{"compound": "gas-phase silylation Pt(CH3)3Cp + SiH4 → Pt(SiH3)(CH3)3 + CpH", "method": "r²SCAN-D4//ωB97X-D3(BJ)", "remark": "not checked against measurements; a species has a lower, rearranged form", "heat of reaction ΔH at 298 K [kJ mol⁻¹]": 71.4}